Computed values

crystal, symmetry, system, theory, remark, energy of substitution [eV]
BiSbSeTe2, P1, "Mg substituting for Bi (next to 1 Se and 5 Te), 1 in 6", DFT (r2SCAN), doubtful: it includes the strain energy of another functional's geometry, -1.14
MgZnO2, "I2_12_12_1, #24", "Al substituting for Zn, under -1% of biaxial strain in the (100) plane, 1 in 8", r²SCAN+D3(BJ), doubtful: it includes the strain energy of another functional's geometry, -2.21
rhombohedral Al4C3, R-3m, "P substituting for C (5-fold site), under +1.5% of biaxial strain in the (0001) plane, 1 in 12", AM05, doubtful: it includes the strain energy of another functional's geometry, 1.45
YRu3B2, P6/mmm, "Hf substituting for Y, 1 in 6", DFT (PBEsol), -, 0.09